HSEsol run on HfZr2TiSi4O16 (P-4m2) (remark: doubtful: it includes the strain energy of another functional's geometry) finished: energy of mixing from ZrTiSi2O8 and HfZrSi2O8 in the I-4m2 structure = 3.992 meV/atom